DFT results

- bare (111) face of copper, reaction [C6H13S]* + Ru(tmm)(CO)3 → [C6H13S]Ru(tmm)(CO)2* + CO (Ru(tmm)(CO)3 = tricarbonyl(trimethylenemethane)ruthenium) at a full inhibitor layer of hexanethiol (bound by HexSH → C6H13S* + ½ H2; 6.1 per nm²), less one molecule per cell,, supercell area 1.48 nm², p$_{gas}$ = 10 Pa: transition-state theory on optB88-vdW//r²SCAN+rVV10 (remark: not checked against measurements; a structure isn't fully relaxed; from a constrained structure, not a true saddle; the final products' energy is unknown; with estimated vibrations) log10 of net reaction events per site per second at 150 °C, disregarding competing reactions -34.7, log10 of net reaction events per site per second at 250 °C, disregarding competing reactions -28.3, log10 of net reaction events per site per second at 350 °C, disregarding competing reactions -23.9
- clean C54-TiSi$_{2}$(001), reaction Hf(MeCp)2Me(OMe) → C14H19HfO* + H* (by C-H scission; Hf(MeCp)2Me(OMe) = methoxo(methyl)bis(methylcyclopentadienyl)hafnium), supercell area 1.57 nm², p$_{gas}$ = 10 Pa: transition-state theory on optB88-vdW//r²SCAN+rVV10 (remark: r2SCAN+rVV10 missed its lab check on sticking probabilities; a lower, reacted state exists; the saddle may be that of another motion; the slab has a lower form; with estimated vibrations) Arrhenius activation energy at 250 °C, relative to the adsorbed state 0.22 eV, log10(k/s⁻¹) from the adsorbed state at 250 °C 10.5, decadic logarithm of the reverse reaction rate constant, k in s⁻¹, at 250 °C 6.8, log10 of the reaction probability at 250 °C 0.0
- clean (100)-oriented TiN surface, reaction [C4H9S]* + SiH3(NSi2H6) → NSi2H6* + [C4H9S]SiH3 at a full inhibitor layer of butanethiol (bound by BuSH → C4H9S* + ½ H2; 5.6 per nm²), supercell area 1.78 nm², p$_{gas}$ = 10 Pa: transition-state theory on optB88-vdW//r²SCAN+rVV10 (remark: not checked against measurements; from a constrained structure, not a true saddle; the reference layer relaxed to a lower form; with estimated vibrations) Arrhenius activation energy at 250 °C, relative to the adsorbed state 4.78 eV, log10(k/s⁻¹) from the adsorbed state at 250 °C -37.6, log10 of the reaction probability at 250 °C -50.3
- OH-terminated amorphous HfO$_{2}$ (6.7 OH nm⁻²), H2O adsorbed on a full inhibitor layer of benzotriazole (bound by benzotriazole + OH* → C6H4N3* + H2O; 4.2 per nm²), supercell area 1.19 nm², p$_{gas}$ = 10 Pa: transition-state theory on HSE06-D3(BJ)//r²SCAN+rVV10 (remark: r2SCAN+rVV10 missed its lab check on layers' densities and losses; one patch of a glass that a learned potential made) log₁₀ of the equilibrium fractional surface coverage of the undissociated molecule at 250 °C, reactions excluded -3.5
- amorphous SiO2 with 4.1 OH per nm², reaction O-[C3H9Si]* + Mn(iPr-amd)2 → O-Mn(iPr-amd)* + [C3H9Si]iPr-amd (Mn(iPr-amd)2 = bis(N,N'-diisopropylacetamidinato)manganese) at a full inhibitor layer of (dimethylamino)trimethylsilane (bound by SiMe3(NMe2) + H* → SiC3H9* + C2H7N; 2.8 per nm²), less one molecule per cell,, 1.45 nm² cell: optB88-vdW//r²SCAN+rVV10 (remark: not checked against measurements; a higher saddle may lie on the way; an unconfirmed saddle; crowded by its periodic images; one patch of a glass that a learned potential made; the slab has a lower form) barrier height measured from the adsorbed state 2.94 eV
- bare (110) face of molybdenum, (tert-butylimido)tris(dimethylamido)tantalum adsorbed on a full inhibitor layer of butanethiol (bound by BuSH → C4H9S* + ½ H2; 5.9 per nm²), cell footprint 1.54 nm²: r²SCAN+rVV10 (remark: not checked against measurements) molecular E$_{ads}$, negative for exothermic adsorption -0.66 eV
- bare W(110), reaction TaCl5 → TaCl4* + Cl* at a full inhibitor layer of butanethiol (bound by BuSH → C4H9S* + ½ H2; 6.1 per nm²), 1.48 nm² cell, gas at 10 Pa: transition-state theory on rev-vdW-DF2//r²SCAN+rVV10 (remark: not checked against measurements; a higher saddle may lie on the way; an unconfirmed saddle; the inhibitors move aside, over an unknown barrier; with estimated vibrations) log10(k/s⁻¹) from the adsorbed state at 400 °C -11.0
- Si0.5Ge0.5(100)-(2×1), with one H on each dimer atom, Si3H8 adsorbed, 1.22 nm² cell: r²SCAN+rVV10 (remark: not checked against measurements; one random arrangement of the alloy) molecular E$_{ads}$, negative for exothermic adsorption -0.45 eV